Computed values

r2SCAN-L predicts that a neutral yttrium-on-calcium antisite defect in Ca1 Mg6 Y1 (space group P4/mmm) (relative to the pure elements, supercell of 32 atoms) (remark: doubtful: it includes the strain energy of another functional's geometry) has a defect formation energy of -0.14 eV. SG4 gives HfZr2NbN4 (space group P4/mmm) (remark: doubtful: it includes the strain energy of another functional's geometry) a heat of formation of -1.69 eV atom⁻¹. rVV10 predicts that a neutral copper monovacancy in Cu2 O4 S2 Sb2 Y1 (space group I4/mmm) (relative to the pure elements, supercell of 44 atoms) has a defect formation energy of 0.72 eV. HSE predicts that the (11-20) facet of Au1 C2 Nb4 Si1 (space group P-6m2) (4.8-Å-thick slab) has a DOS near E_F (about ±0.2 eV) of 0.254 states/eV per atom. rev-vdW-DF2 gives Ga2 Ni5 Sb1 (space group I4/mmm) (remark: doubtful: it includes the strain energy of another functional's geometry) a heat of formation of -0.25 eV atom⁻¹. GGA-PBEsol gives a (001) film of Ni3Bi2Te2 (about 12 Å thick (on the ordered crystal's own axes)) an E_vac − E_F of 4.31 eV. GGA-PBEsol predicts that the (100) facet of Ge1 Mn2 Si1 Y1 (space group I4mm) (3.9-Å-thick slab) has a ⟨d_NN⟩ of 2.467 Å, a slab thickness between the outermost nuclei of 2.739 Å and a minimum interatomic distance of 2.316 Å. DFT-LDA gives the (110) facet of Fe4 Mn3 (space group C2/m) (7.6-Å-thick slab) (remark: doubtful: it includes the strain energy of another functional's geometry) a surface energy γ of 3.46 J m-2.